rhombohedral KNdTe2 in R-3m / r2SCAN+rVV10 shifted to the HSE06 gap / real part of the refractive index at 589 nm with the electric field perpendicular to c: 2.94 / n (E ∥ c, λ = 589 nm): 2.60